r²SCAN predicts that MgRh3(SO4)6 (#146) has an electronic density of states at the Fermi level N(E_F) of 0.30 per eV per atom.